According to r²SCAN, yttrium gold germanide (Y2AuGe2) (C2/m, no. 12) has a mean Bader atomic volume of yttrium of 16.5 Å^3, a mean Bader atomic volume of gold of 25.3 Å^3 and a mean Bader atomic volume of germanium of 24.4 Å^3.